DFT results

r²SCAN with a full core hole gives an O atom (neighbours Ga at 1.93 Å (which has 4 O), Ga at 1.98 Å (5 O), Zn at 2.06 Å (4 O), In at 2.33 Å (6 O); 2.44 Å from the defect) at an O vacancy (charge 0; the missing O was bonded to 1 In, 1 Ga and 2 Zn; nearest metals Zn at 1.4 Å, Zn at 1.7 Å, In at 2.3 Å, Ga at 2.7 Å and Ga at 3.1 Å) in a-InGaZnO4 obtained at a quenching rate of 3 K ps⁻¹ (1 eV broadening, energy scale calibrated to ZnO's measured peak) (remark: not checked against measurements; a learned potential made the glass; includes a lasting rearrangement of the glass) a X-ray absorption cross-section σ at O K-edge peak 1 of 2 of 1.45 Mb and a σ_peak (O K-edge, 2nd of 2 peaks) of 0.72 Mb.